| Formula | Symmetry | System | Method | Remark | Average carrier speed at the Fermi level [×10⁵ m/s] |
|---|---|---|---|---|---|
| Hf-Ir compound HfIr3 | Pm-3m, #221 | geometry optimized at the r²SCAN level | HSE06 | - | 7.74 |
| A15 Nb3Os | Pm-3n, #223 | geometry optimized at the r²SCAN level | r2SCAN | - | 5.05 |
| Mg3Cd | P63/mmc | r2SCAN structure | r²SCAN with spin–orbit coupling | - | 10.4 |
| silver copper oxide (AgCuO2) | C2/m, #12 | r²SCAN geometry, b < c < a setting | r²SCAN with spin–orbit coupling | its Fermi surface is small, so slight doping could change this greatly; it has a gap, or nearly one, in some functional, so may be no metal; the lattice has imaginary phonons at 295 K in one or more functionals | 1.48 |
| Hf-Rh compound HfRh | Pm-3m, #221 | geometry optimized at the r²SCAN level | r²SCAN with spin–orbit coupling | the lattice has imaginary phonons at 295 K in one or more functionals | 6.13 |
| scandium copper germanide (ScCuGe) | P-62m, #189 | geometry optimized at the r²SCAN level | r²SCAN with spin–orbit coupling | - | 3.84 |
| Y3Ni7B2 | P63/mmc | r2SCAN structure | HSE06 | - | 3.59 |
| gamma-MoC | P-6m2 | r2SCAN structure | PBEsol | - | 5.93 |
| rock-salt scandium bismuthide | - | geometry optimized at the r²SCAN level | PBEsol | without dispersion, so weakly bound layers or chains may lie too far apart | 6.49 |
| Pt-Hg compound PtHg | P4/mmm, #123 | geometry optimized at the r²SCAN level | r²SCAN with spin–orbit coupling | - | 11.3 |
| antiperovskite Y3InC | - | geometry optimized at the r²SCAN level | LAK | its Fermi surface is small, so slight doping could change this greatly | 3.16 |
| Zr2SbP | P63/mmc, #194 | geometry optimized at the r²SCAN level | LAK | - | 4.95 |
| CsCl-type LaTl | - | geometry optimized at the r²SCAN level | HSE06 | - | 7.55 |
| calcium palladium germanide (CaPd2Ge2) | I4/mmm, #139 | geometry optimized at the r²SCAN level | r2SCAN | - | 6.80 |
| ScRhGe | Pnma | r2SCAN structure, axes b < a < c | HSE06 | - | 4.18 |
| lutetium nickel arsenide (LuNi4As2) | P42/mnm, #136 | geometry optimized at the r²SCAN level | HSE06 | - | 4.05 |